Calculated properties

ωB97M-V/SMD//B3LYP-D4 gives acid hydrolysis of the In–N bond in the InN cluster model In(OH)2(H2O)-NHIn(OH)2(H2O) by aqueous H3O⁺ (3 further explicit waters, etchant at 1 mol/L, hydrolysis) (remark: this method missed its lab check; the change with temperature is unreliable; the metal has fewer neighbors than in many solids, so may react far more easily than its film; the metal may hold too few waters; ωB97M-V's barriers on metals are below measured ones; forms with a further bridge, which can be much lower, were left out) a Gibbs energy barrier at 80 °C (largest rise from the reactants or any minimum reached first) of 77.8 kJ/mol, a log10 of the Eyring rate per bond in s⁻¹ (80 °C, 1 mol/L of etchant) of 1.4, a Gibbs energy barrier at 160 °C (largest rise from the reactants or any minimum reached first) of 77.1 kJ/mol and a log10 of the Eyring rate per bond in s⁻¹ (160 °C, 1 mol/L of etchant) of 3.7.
ωB97M-V/SMD//B3LYP-D4 predicts that the aqueous SiF3-H + H2O reaction (Si–H cleavage assisted by H3PO4) (3 further explicit waters, etchant at 1 mol/L, associative path) (remark: this method missed its lab check; the change with temperature is unreliable) has a Gibbs energy barrier at 80 °C (largest rise from the reactants or any minimum reached first) of 82.5 kJ/mol, a log10 of the Eyring rate per bond in s⁻¹ (80 °C, 1 mol/L of etchant) of 0.7, a Gibbs energy barrier at 160 °C (largest rise from the reactants or any minimum reached first) of 96.7 kJ/mol and a log10 of the Eyring rate per bond in s⁻¹ (160 °C, 1 mol/L of etchant) of 1.3.
ωB97M-V/SMD//B3LYP-D4 gives MoO2(OH)-OMoO2OH + NH2OH(aq) (Mo–O cleavage, attack via the etchant's O, MoO3 cluster model) (3 further explicit waters, etchant at 1 mol/L, a path on which the metal first binds the new group) (remark: this method missed its lab check; the change with temperature is unreliable; the metal has fewer neighbors than in many solids, so may react far more easily than its film; the metal may hold too few waters; ωB97M-V's barriers on metals are below measured ones; forms with a further bridge, which can be much lower, were left out) a Gibbs energy barrier at 80 °C (largest rise from the reactants or any minimum reached first) of 35.3 kJ/mol and a log10 of the Eyring rate per bond in s⁻¹ (80 °C, 1 mol/L of etchant) of 7.6.
ωB97M-V/SMD//B3LYP-D4 gives the reaction in water in which ClO⁻ oxidizes the Ge-H bond of GeH(SiH3)2-H (a molecular model of SiGe) (3 further explicit waters, etchant at 1 mol/L, one-step oxidation) (remark: this method missed its lab check; the change with temperature is unreliable; B3LYP-D4 and ωB97M-V disagree, so the saddle may be misplaced; only the oxidant's O transfer was searched, and its Cl transfer may be much faster; ωB97M-V's barriers for Ge and SiGe are far above those from measured etch rates) a Gibbs energy barrier at 80 °C (largest rise from the reactants or any minimum reached first) of 139.9 kJ/mol and a log10 of the Eyring rate per bond in s⁻¹ (80 °C, 1 mol/L of etchant) of -7.8.
ωB97M-V/SMD//B3LYP-D4 predicts that acid hydrolysis of the Si–O bond in the SiO2 cluster model SiF3-OSiH3 by aqueous H3O⁺ (1 further explicit water, etchant at 1 mol/L, associative path) (remark: this method missed its lab check; the change with temperature is unreliable; with so few waters the barrier may be far off) has a Gibbs energy barrier at 80 °C (largest rise from the reactants or any minimum reached first) of 115.7 kJ/mol, a log10 of the Eyring rate per bond in s⁻¹ (80 °C, 1 mol/L of etchant) of -4.2, a Gibbs energy barrier at 160 °C (largest rise from the reactants or any minimum reached first) of 130.1 kJ/mol and a log10 of the Eyring rate per bond in s⁻¹ (160 °C, 1 mol/L of etchant) of -2.7.
ωB97M-V/SMD//B3LYP-D4 gives aqueous-phase scission of the silicon–oxygen bond in Si(OH)2F-OSi(OH)3 (a molecular model for SiO2) by the F⁻ ion (6 further explicit waters, etchant at 1 mol/L, associative path) (remark: this method missed its lab check; the change with temperature is unreliable) a Gibbs energy barrier at 80 °C (largest rise from the reactants or any minimum reached first) of 60.2 kJ/mol and a log10 of the Eyring rate per bond in s⁻¹ (80 °C, 1 mol/L of etchant) of 4.0.
ωB97M-V/SMD//B3LYP-D4 predicts that the breaking of the Si-N bond by F⁻(aq) in silicon nitride modeled as the cluster Si(OH)3-NHSiH3 (6 further explicit waters, etchant at 1 mol/L, associative path) (remark: this method missed its lab check; the change with temperature is unreliable; ωB97M-V's Si-N barriers are far below those from measured etch rates) has a Gibbs energy barrier at 80 °C (largest rise from the reactants or any minimum reached first) of 59.8 kJ/mol and a log10 of the Eyring rate per bond in s⁻¹ (80 °C, 1 mol/L of etchant) of 4.0.
ωB97M-V/SMD//B3LYP-D4 gives the aqueous cleavage of the Sn-O bond of Sn(CH3)(OH)2-OSn(OH)2CH3 (a cluster model of a tin-oxo resist) by water (helped by NH3) (3 further explicit waters, etchant at 1 mol/L, hydrolysis) (remark: this method missed its lab check; the change with temperature is unreliable; the metal has fewer neighbors than in many solids, so may react far more easily than its film; the metal may hold too few waters; ωB97M-V's barriers on metals are below measured ones; forms with a further bridge, which can be much lower, were left out) a Gibbs energy barrier at 80 °C (largest rise from the reactants or any minimum reached first) of 33.7 kJ/mol and a log10 of the Eyring rate per bond in s⁻¹ (80 °C, 1 mol/L of etchant) of 7.9.
ωB97M-V/SMD//B3LYP-D4 predicts that the aqueous cleavage of the Ge-O bond of Ge(GeH3)3-OGeH3 (a cluster model of germanium's native oxide) by HCl (3 further explicit waters, etchant at 1 mol/L, its parts already together, associative path) (remark: this method missed its lab check; the change with temperature is unreliable; rough, as its top isn't a saddle) has a Gibbs energy barrier at 80 °C (largest rise from the reactants or any minimum reached first) of 32.5 kJ/mol and a log10 of the Eyring rate per bond in s⁻¹ (80 °C, 1 mol/L of preassociated etchant) of 8.1.
ωB97M-V/SMD//B3LYP-D4 predicts that hydrolytic cleavage of the germanium–silicon bond of the SiGe model compound Ge(OH)F2-SiH3 by H2O in an aqueous medium (3 further explicit waters, in pure water, associative path) (remark: this method missed its lab check; the change with temperature is unreliable; ωB97M-V's barriers for Ge and SiGe are far above those from measured etch rates) has a Gibbs energy barrier at 80 °C (largest rise from the reactants or any minimum reached first) of 204.0 kJ/mol, a log10 of the Eyring rate per bond in s⁻¹ (80 °C, in pure water) of -17.3, a Gibbs energy barrier at 160 °C (largest rise from the reactants or any minimum reached first) of 217.7 kJ/mol and a log10 of the Eyring rate per bond in s⁻¹ (160 °C, in pure water) of -13.3.
ωB97M-V/SMD//B3LYP-D4 gives aqueous In-O scission with the HF/H3O⁺ pair as the etchant (In(OH)2(H2O)-OIn(OH)2(H2O) cluster for In2O3) (3 further explicit waters, etchant at 1 mol/L, its parts already together, a path on which the metal first binds the new group) (remark: this method missed its lab check; the change with temperature is unreliable; a structure keeps a stray imaginary mode; the metal has fewer neighbors than in many solids, so may react far more easily than its film; the metal may hold too few waters; ωB97M-V's barriers on metals are below measured ones; forms with a further bridge, which can be much lower, were left out) a Gibbs energy barrier at 80 °C (largest rise from the reactants or any minimum reached first) of 52.0 kJ/mol and a log10 of the Eyring rate per bond in s⁻¹ (80 °C, 1 mol/L of preassociated etchant) of 5.2.
ωB97M-V/SMD//B3LYP-D4 gives the aqueous cleavage of the Al-N bond of AlF2(H2O)-NHAl(OH)2(H2O) (a cluster model of AlN) by HCl (3 further explicit waters, etchant at 1 mol/L, its parts already together, a path on which the metal first binds the new group) (remark: this method missed its lab check; the change with temperature is unreliable; the metal has fewer neighbors than in many solids, so may react far more easily than its film; the metal may hold too few waters; ωB97M-V's barriers on metals are below measured ones; forms with a further bridge, which can be much lower, were left out) a Gibbs energy barrier at 80 °C (largest rise from the reactants or any minimum reached first) of 73.4 kJ/mol and a log10 of the Eyring rate per bond in s⁻¹ (80 °C, 1 mol/L of preassociated etchant) of 2.0.